Calculations on CaMgGe (P4/nmm) with r2SCAN yield a cell parameter a of 4.406 Å and a lattice parameter c of 7.294 Å.
With PBEsol, we obtain for neutral H at an interstitial site in Ni$_{3}$Cu$_{2}$Al (P-3) (36-atom cell, chemical potentials of the pure elements) a defect formation energy of -0.64 eV.
With LDA, we obtain for Cd substituting for Zn in Mg5AgZn2 (I4/mcm) (25% Cd) a density of states within about 0.4 eV of the Fermi energy of 0.339 states/eV per atom.
With HSE03, we obtain for a Ti substitutional on Cr in WCr$_{2}$ (Fd-3m) (1 in every 16 substituted) a density of states within about 0.4 eV of the Fermi energy of 0.887 states/eV per atom.